Simulation summary

* aqueous Si–N bond cleavage in Si(OH)₃-NHSiH₃ (Si3N4 cluster model) by H2O with the assistance of HF, associative attack at 1 molar etchant, with 3 more water molecules included explicitly: ωB97M-V/C-PCM//B3LYP-D4 (remark: this method missed its lab check; another of the molecules may react from a side branch more easily; ωB97M-V's Si-N barriers are far below those from measured etch rates) ΔG‡ at 25 °C (maximum rise in G from the reactants or any prior minimum) 49.5 kJ/mol, decadic logarithm of the Eyring–Polanyi rate per bond in s⁻¹ at 25 °C with etchant at 1 mol dm⁻³ 4.1